Computed values

At the a search for hops corrected in HSE06 (with a learned potential, which alone relaxed some or all structures) level, CoAlO3 (space group R-3, no. 148) (ion: Li, by: interstitial, directions: 1) shows a migration barrier for interstitial Li along the easiest path, by HSE06 of 2.60 eV.